trigonal C1 N1 Nb1 V1 in P3m1 was studied in r2SCAN, where its electrical resistivity at 300 K equals 29.1 μΩ·cm.
rhombohedral C1 N1 Nb3 in R3m was studied in PBEsol, where its electrical resistivity at 300 K equals 38.5 μΩ·cm.
tetragonal Co1 Ni1 Si2 in P4/mmm was studied in PBEsol, where its electrical resistivity at 300 K equals 34.5 μΩ·cm.
Within r2SCAN, WTiC2 in P-6m2 (on the lattice of WMoC2) is found to have an electrical resistivity at 300 K of 76.5 μΩ·cm.
RhCuAl in F-43m was studied in PBEsol, where its electrical resistivity at 300 K equals 21.1 μΩ·cm.
MoWC2 in P-3m1 was studied in PBEsol, where its electrical resistivity at 300 K equals 24.2 μΩ·cm.
orthorhombic Ba1 Si1 in Cmcm was studied in PBEsol (remark: doubtful), where its electrical resistivity at 300 K equals 63.3 μΩ·cm.
IrO2 in P42/mnm was studied in r2SCAN, where its electrical resistivity at 300 K equals 8.6 μΩ·cm. In experiments on it, the resistivity is 50 μΩ cm (300 K).
Within PBEsol, fluorite-type AuIn2 is found to have an electrical resistivity at 300 K of 7.7 μΩ·cm. Measurements on AuIn2 (Fm-3m) find a resistivity of 6.3 μΩ cm (273 K).
bcc K was studied in PBEsol, where its electrical resistivity at 300 K equals 5.8 μΩ·cm. Measurements on it find a resistivity of 7 μΩ cm (bcc).
ScIrSi3 in I4mm was studied in r2SCAN, where its electrical resistivity at 300 K equals 36.0 μΩ·cm.
B2 MgAu in Pm-3m was studied in PBEsol, where its electrical resistivity at 300 K equals 5.7 μΩ·cm.